Simulation summary

rutile germania in #136, V_{Ge}^{0} defect, Ge-rich limit, 24-atom supercell by DFT-LDA (remark: doubtful: it includes the strain energy of another functional's geometry) → formation energy 12.4 eV
δ′-Ti2N in I41/amd, (001) surface, 11.0 Å film by DFT (PBE) → surface energy 1.9 J/m²